Q: What does B3PW91 give for stannite Ag2ZnSiSe4?
A: The computed minimum direct energy gap is 1.754 eV.

Task: estimate the HSE06 hybrid DFT result for KBa2SbO5 [No. 71] (in the unit cell of KBa2BiO5).
Answer: computed minimum direct energy gap 3.745 eV